First-principles data

Within HSE06, a substitutional Pd atom in diamond (C) (charge +1, spin 1/2, about C3v symmetry, nucleus: C with 4 C at 1.52 to 1.55 Å, 5.44 Å from the atom with the most spin, mean of 3 alike) is found to have an isotropic HFCC for ¹³C of 7.11 MHz, a dipolar part of the ¹³C hyperfine interaction, (A∥ − A_iso)/2 of 1.00 MHz, a site spin magnetisation (Voronoi-cell integration) of 0.007 electrons, a l = 0 projected spin population in the atom's PAW sphere of 0.001 electrons and a p contribution to the site's PAW-sphere spin magnetisation of 0.004 electrons.
A pair made of F replacing C and Ti replacing Si in 4H-SiC (4H polytype, charge 0, spin 1/2, on the hexagonal site of Si and the quasi-cubic site of C, about Cs symmetry, nucleus: C with 4 Si at 1.85 to 1.89 Å, 3.53 Å from the atom with the most spin, mean of 2 alike) was studied in DD-PBE0 on HSE06 geometries, where its isotropic HFCC for ¹³C equals 10.3 MHz, its dipolar part of the ¹³C hyperfine interaction, (A∥ − A_iso)/2 equals 1.99 MHz and its site spin magnetisation (Voronoi-cell integration) equals 0.018 electrons.